Computed values

W₂Mo₂STe₇ in P3m1, neutral Te vacancy defect (Vac_Te) (site 6 of 7), 36-atom simulation cell by GGA-PBEsol => net spin moment of the cell 1.974 μB, largest spin moment on one atom 0.730 μB
GaAlP₂ in P3m1, neutral Al vacancy defect (Vac_Al), 36-atom simulation cell by GGA-PBEsol => net spin moment of the cell 1.073 μB, largest spin moment on one atom 0.176 μB
B1 PbTe, Re at the Pb position (Re_Pb), doped with 3.7% rhenium by optB86b-vdW (remark: doubtful: the moment doesn't fit the electron count, so bands are partly filled on this k-mesh) => net spin moment of the cell 1.838 μB, largest spin moment on one atom 1.190 μB
WCl2Br2 in Immm, #71, neutral W on the Br site (site 1 of 2), 30 atoms per supercell by SCAN+rVV10 => net spin moment of the cell 1.001 μB, largest spin moment on one atom 0.753 μB